magnesium germanium nitride [P3m1, trigonal], (0001) biaxial strain, ε_∥ = -2.25%, ε_⊥ = 0
functional: MACE-MPA-0+D3(BJ) (machine-learned potential)
min. optical phonon freq. at Γ (imag. as negative): 122.9 cm^-1

Mo2PtAg [Pmm2]
functional: EAM (force field)
min. optical phonon freq. at Γ (imag. as negative): 52.77 cm^-1

w-boron nitride [P6₃mc, hexagonal]
functional: PET-OMAD-S+D3(BJ) (machine-learned potential)
min. optical phonon freq. at Γ (imag. as negative): 447.3 cm^-1

CoCu [P63/mmc]
functional: EAM (force field)
min. optical phonon freq. at Γ (imag. as negative): 89.30 cm^-1

HfO₆WYb [P4mm, tetragonal]
functional: PET-OMat-S (machine-learned potential)
min. optical phonon freq. at Γ (imag. as negative): -95.06 cm^-1

fluorite-type SnO2 [Fm-3m]
functional: DFT (PBEsol)
min. optical phonon freq. at Γ (imag. as negative): 313.5 cm^-1

RuB2 [Pmmn], -2.4% uniaxial strain along [100]
functional: DFT (PBE)
min. optical phonon freq. at Γ (imag. as negative): 139.0 cm^-1

B2 LaMg, +1% (110) biaxial strain
functional: DFT (PBE)
min. optical phonon freq. at Γ (imag. as negative): 184.6 cm^-1